First-principles data

We ran r2SCAN+rVV10 on the band of the O-H stretch of weakly hydrogen-bonded OH bonded to Si (the lower in wavenumber of 2 such; one mode per cell) at the reacting site after the step Hf-O-H* + ZrCl4 → Hf-O-ZrCl3* + HCl (earlier: HfCl4 binds at O-H and loses Cl as HCl, then H2O replaces the grafted group's Cl with OH, releasing HCl (three times)) on α-cristobalite SiO2(101) surface with 4.9 single silanol groups per nm² (cell area 1.6 nm²) (remark: the product may have lower forms) and found that its mean length of the stretching bonds is 0.971 Å, its Cartesian force constant between the bond's two atoms (along the bond) is 45.1 eV/Å² and its hydrogen-bond length from H to Cl is 2.37 Å.
When the band of the Hf-N stretch of N bonded to two C and Hf (mixed with the rock of CH3 bonded to C; skeletal bend at N bonded to two C and Hf; 3 modes per cell) at the reacting site after the step Si-H* + Hf(NEtMe)4 → Si-Hf(NEtMe)3* + HNEtMe on H-saturated Si(100)-2×1 (two H per dimer, one on each Si) (cell area 1.2 nm²) is calculated with DFT (PBEsol) (remark: the product may have lower forms), the mean length of the stretching bonds is 2.006 Å.
When the band of the antisymmetric Mo-F stretch of F bonded to Mo (mixed with the motion of the slab's own bonds; the higher in wavenumber of 2 such; 2 modes per cell) at the reacting site after the step N-MoF5* + NH3 → N-MoF4(NH2)* + HF (earlier: MoF6 binds at N-H and loses F as HF; one surface proton had also moved) on β-Si3N4(0001) with 6.0 NH2 and 6.0 NH per nm² (1.5 nm² cell) is calculated with r2SCAN+rVV10 (remark: the product may have lower forms), the mean length of the stretching bonds is 1.931 Å and the Cartesian force constant between the bond's two atoms (along the bond) is 14.3 eV/Å².